First-principles data

| crystal | symmetry | case | functional | volume in PBE+TS [Å³ per atom] | lattice energy in PBE+TS [kJ/mol] |
|---|---|---|---|---|---|
| PCl3 | Pnma | scheme: TS, parts: molecules | PBE+TS | 31.28 | 39.3 |